| Formula | Space group | Method | ΔHf [eV atom⁻¹] |
|---|---|---|---|
| stannite CdCu2GeTe4 | - | r2SCAN+rVV10 | -0.20 |
| Pd2IrFe3 | Cmmm, orthorhombic | r2SCAN meta-GGA | -0.10 |
| NaF3 | R-3m, rhombohedral | r2SCAN meta-GGA | -1.46 |
| Co2SrGeO6 | P2_1/c, monoclinic | r2SCAN+U | -1.84 |